First-principles data

Q: What does r2SCAN meta-GGA give for a neutral lattice vacancy (V$_{Ir}$) (site 2 of 2) in iridium (C2/m) (27-atom cell, from the pure elements)?
A: The E$_{form}$ is 1.6 eV.

Q: What does HLE17 give for Ge substituting for Al in MoAl (Fd-3m) (1 in 16) (remark: doubtful: the average over energy may be far from the value at the Fermi level itself, and can even change the other way)?
A: The mean density of states in a window of roughly ±0.4 eV centred on E$_{F}$ is 0.421 states/eV per atom.

Task: estimate the mBJ result for Zr$_{2}$TiSnO$_{8}$ (C222).
Answer: electron effective mass 3.85 m_0

Q: What does DFT (PBEsol) give for a neutral F monovacancy (V$_{F}$) (site 1 of 2) in CsAgF$_{3}$ (Cmmm) (30-atom cell)?
A: The mean density of states in a window of roughly ±0.4 eV centred on E$_{F}$ is 0.268 states/eV per atom.

Q: What does HSE06 hybrid DFT give for the (110) facet of MgPtIn (F$\bar{4}$3m) (6.7 Å film)?
A: The work function φ is 3.9 eV.

Q: What does r2SCAN+rVV10 give for a neutral Fe-on-Ge antisite in La2Fe2GeSi (P4mm) (24-atom cell) (remark: doubtful: the cells may be in different spin or electronic states, so their differences needn't come from the stated change)?
A: The mean density of states in a window of roughly ±0.4 eV centred on E$_{F}$ is 0.855 states/eV per atom and the total spin magnetic moment of the cell is 21.96 Bohr magnetons.

Q: What does HSE06+BSE give for ordered Mo$_{0.75}$W$_{0.25}$O$_{3}$ (Cm)?
A: The exciton binding energy (lowest direct state) is 0.465 eV.

Q: What does DFT (PBEsol) give for a neutral La-on-Ru antisite in LaRuRhAs2 (I-4m2) (25-atom cell, from the pure elements)?
A: The E$_{form}$ is 1.0 eV.

Q: What does PET-OMat-S (machine-learned potential) give for Ru4FeGa5 (P4/mmm)?
A: The atomic volume is 14 Å3/atom.

Q: What does HISS+SOC give for the (010) facet of Al$_{2}$BAs$_{3}$ (Imm2) (11.4 Å film)?
A: The calculated minimum vertical band gap is 1.815 eV.

Task: estimate the HSE06 hybrid DFT result for ScSeS (P-1).
Answer: calculated minimum vertical band gap 2.074 eV

Q: What does r2SCAN meta-GGA give for the neutral N interstitial (N$_{i}$) in BaSr$_{4}$Ca$_{4}$ (I4/mmm) (27-atom cell)?
A: The largest atomic shift in the host crystal is 0.510 Å.

Task: estimate the DFT (PBEsol) result for Pb$_{4}$Sn$_{2}$S$_{2}$TeSe$_{3}$ (Cm).
Answer: excess enthalpy over a mechanical mixture of P3m1 Pb$_{2}$SnSTe$_{2}$ and P3m1 Pb$_{2}$SnSSe$_{2}$ 7.961 meV atom⁻¹

Q: What does r2SCAN meta-GGA give for TaMo3Se6Te2 (P3m1)?
A: The mean density of states in a window of roughly ±0.4 eV centred on E$_{F}$ is 0.202 states/eV per atom, the spin polarisation in the vicinity of the Fermi level is -4.06 % and the largest local magnetic moment (spin contribution) is 0.381 Bohr magnetons.

Q: What does OFR2 give for D019 Ti$_{3}$Sn?
A: The mean density of states in a window of roughly ±0.4 eV centred on E$_{F}$ is 1.190 states/eV per atom.

Q: What does r2SCAN meta-GGA give for the (110) surface of RuRh2Pt (P4mm) (5.7 Å film)?
A: The mean nearest-neighbour distance is 2.627 Å, the film thickness measured between the outermost atomic centers is 3.773 Å and the min. internuclear distance is 2.590 Å.

Q: What does r2SCAN+SOC give for C-site N (N$_{C}$) (next to 3 Mo and 1 Ta) in TaMoSiC$_{3}$ (P3m1) (1 in 12) (remark: doubtful: the average over energy may be far from the value at the Fermi level itself, and can even change the other way)?
A: The mean density of states in a window of roughly ±0.4 eV centred on E$_{F}$ is 0.395 states/eV per atom.

Task: estimate the HSE06 hybrid DFT result for Al-site Sn (Sn$_{Al}$) (next to 4 As) in InAl$_{3}$As$_{3}$Sb (Pm) (1 in 12) (remark: doubtful: it includes the strain energy of another functional's geometry).
Answer: ΔE$_{sub}$ 2.0 eV

Q: What does HSE12s give for S-site Br (Br$_{S}$) in WSTe (F$\bar{4}$3m) (1 in 16) (remark: doubtful: the cells may differ in a second way, such as a distortion that only some of them made, so their differences needn't come from the stated change)?
A: The mean density of states in a window of roughly ±0.4 eV centred on E$_{F}$ is 0.459 states/eV per atom.

Q: What does DFT (PBEsol) give for a neutral Nb monovacancy (V$_{Nb}$) in Nb$_{6}$RuAu (Pm$\bar{3}$) (32-atom cell)?
A: The mean density of states in a window of roughly ±0.4 eV centred on E$_{F}$ is 0.884 states/eV per atom.

Task: estimate the DFT (PBEsol) result for the (10$\bar{1}$0) facet of hafnium(III) nitride (P6$_{3}$/mmc) (5.4 Å film).
Answer: mean density of states in a window of roughly ±0.2 eV centred on E$_{F}$ 0.498 states/eV per atom

Task: estimate the r2SCAN meta-GGA result for a neutral C vacancy in ScTi2InC (P4/mmm) (30-atom cell).
Answer: mean density of states in a window of roughly ±0.4 eV centred on E$_{F}$ 0.799 states/eV per atom

Q: What does r2SCAN meta-GGA give for the (11-20) surface of Ba2SrAg (R3m) (9.0 Å film)?
A: The mean density of states in a window of roughly ±0.2 eV centred on E$_{F}$ is 1.413 states/eV per atom.

Q: What does r2SCAN meta-GGA give for the (110) facet of B2 thorium monoselenide (15.3 Å film)?
A: The surface energy per unit area is 1.1 J m⁻².